| compound | space group | method | remark | formation energy [eV per atom] | measured |
|---|---|---|---|---|---|
| orthorhombic TiAl₂ | Cmcm, no. 63 | DFT (LDA) | doubtful: it includes the strain energy of another functional's geometry | -0.4 | - |
| orthorhombic ZnBe₄S₂Se₃ | Imm2, no. 44 | DFT (r2SCAN) | - | -1.0 | - |
| monoclinic Na₂SnO₃ | C2/c, no. 15 | DFT (LDA) | - | -1.9 | Na2SnO3 (phase not stated): formation enthalpy = -276 kcal/mol (298 K) |
| ScClI2 | C2/m | rVV10 | - | -1.9 | - |